Computed values

[PBE0-D3(BJ)] gas-phase reaction PdCp(allyl) → PdCp + allyl: smallest Pd-C interatomic distance to the leaving ligand in the reactant = 2.066 Å, longest Pd–C distance to the leaving group in the reactant = 2.117 Å, cumulative Wiberg-Mayer bond order of the leaving ligand to the remaining fragment = 1.34, atoms-in-molecules (AIM) charge on the leaving ligand in the reactant = -0.06 e, De to unrelaxed fragments = 358 kJ mol⁻¹
[PBE0-D3(BJ)] gas-phase reaction PdCl2(cod) → PdCl2 + cod, cod: 1,5-cyclooctadiene: smallest Pd-C interatomic distance to the leaving ligand in the reactant = 2.180 Å, longest Pd–C distance to the leaving group in the reactant = 2.201 Å, cumulative Wiberg-Mayer bond order of the leaving ligand to the remaining fragment = 1.27, atoms-in-molecules (AIM) charge on the leaving ligand in the reactant = 0.39 e, De to unrelaxed fragments = 398 kJ mol⁻¹